Calculated properties

InGaZnO4 (indium gallium zinc oxide) [P2/m, monoclinic], Si-on-Ga substitution neighboring a Ga vacancy (Si_Ga–V_Ga), Ga and Zn ordered in rows, charge -1, spin 1/2, about C1 symmetry, nucleus: Ga with 5 O at 1.85 to 2.20 Å, 1.89 Å from the atom with the most spin by DD-PBE0 on HSE06 geometries (remark: this charge is never the stable one) -> CQ(⁶⁹Ga) -14.4 MHz, local spin population from Voronoi analysis -0.010 electrons
bare Mo(110), N atom (bonded to 2 C and Hf) of intact adsorbed Hf(NMe2)4, coverage 0.89 per nm² by r2SCAN on r2SCAN+rVV10 geometries -> initial-state Bader charge of N (no core hole) -1.28 e